DFT results

The band of the antisymmetric Al-O stretch of OH bonded to three Al (mixed with the skeletal bend at OH bonded to three Al; motion of the slab's own bonds; 7 modes per cell) on chlorinated α-Al2O3(0001), with 5.1 terminal Cl and 5.1 bridging OH per nm² (cell area 1.4 nm²) was studied in r2SCAN+rVV10 (remark: not checked against measurements), where its infrared intensity (per cell, field normal to the surface) equals 96 km/mol.
The band of the symmetric N-H stretch of weakly hydrogen-bonded NH2 bonded to Si (2 modes per cell) at the reacting site before the step N-H* + SiMe3Cl → N-SiMe2Cl* + CH4 on β-Si3N4(0001) with surface densities of 6.0 nm⁻² for NH2 and 6.0 nm⁻² for NH (cell area 1.5 nm²) was studied in DFT (PBEsol) (remark: not checked against measurements; rough, from few k-points), where its infrared intensity (per cell, summed over both in-plane directions) equals 500 km/mol.
Within DFT (PBEsol), the band of the O-H stretch of hydrogen-bonded OH bonded to Si (one mode per cell) at the reacting site after the step Hf-O-H* + ZrCl4 → Hf-O-ZrCl3* + HCl (earlier: HfCl4 binds at O-H and loses Cl as HCl, then H2O replaces the grafted group's Cl with OH, releasing HCl (three times)) on α-cristobalite SiO2(101) surface with 4.9 single silanol groups per nm² (cell area 1.6 nm²) (remark: not checked against measurements; the product may have lower forms) is found to have an infrared intensity (per cell, field normal to the surface) of 180 km/mol.
Within DFT (PBEsol), the band of the antisymmetric C-H stretch of CH2 bonded to C and N (the lower in wavenumber of 2 such; one mode per cell) at the reacting site after the step Hf(NEtMe)4 → Hf(NEtMe)3* + NEtMe* on clean (100) face of silicon with p(2×2)-ordered buckled dimers (cell area 1.2 nm²) (remark: not checked against measurements; the product may have lower forms; rough, from few k-points) is found to have an infrared intensity (per cell, summed over both in-plane directions) of 9.0 km/mol.
Within rev-vdW-DF2, the band of the bend of OH bonded to two Hf (the lower in wavenumber of 2 such; 2 modes per cell) at the reacting site before the step O-H* + MoO2Cl2 → O-MoO2Cl* + HCl on hydroxylated monoclinic HfO2(-111), with 2.3 terminal OH and 2.3 bridging OH per nm² (1.3 nm² cell) (remark: not checked against measurements) is found to have an infrared intensity (per cell, field normal to the surface) of 49 km/mol.
Within DFT (PBEsol), the band of the Si-H stretch of SiH bonded to three C (the higher in wavenumber of 2 such; 2 modes per cell) at the reacting site after the step SiH4(g) → SiH3* + H* (at two bonded surface atoms (bare Si and bare C)) on otherwise hydrogen-covered (11-20) face of 4H-SiC (cell area 1.1 nm²) (remark: not checked against measurements; the product may have lower forms) is found to have an infrared intensity (per cell, field normal to the surface) of 8.4 km/mol.
The band of the scissor of OH2 bonded to Al (the lower in wavenumber of 2 such; 2 modes per cell) on AlN(0001) with 0.75 ML OH and 0.25 ML H2O on the top-layer Al atoms (cell area 1.0 nm²) was studied in DFT (PBEsol) (remark: not checked against measurements; the slab has an unscreened polarization field; rough, from few k-points), where its infrared intensity (per cell, summed over both in-plane directions) equals 58 km/mol.
The band of the Ge-H stretch of GeH bonded to three Ge (4 modes per cell) on Ge(100)-(2×1), with one SH and one H on each dimer, and every SH on the same side of the row (1.3 nm² cell) was studied in DFT (PBEsol) (remark: not checked against measurements; rough, from few k-points), where its infrared intensity (per cell, summed over both in-plane directions) equals 180 km/mol.
Within DFT (PBEsol), the band of the symmetric Ru-F stretch of F bonded to three Ru (one mode per cell) at the reacting site before the step F* + H* → HF (earlier: HF dissociates at a bond to H) on clean Ru(0001) (cell area 1.0 nm²) (remark: not checked against measurements) is found to have an infrared intensity (per cell, field normal to the surface) of 6.2 km/mol.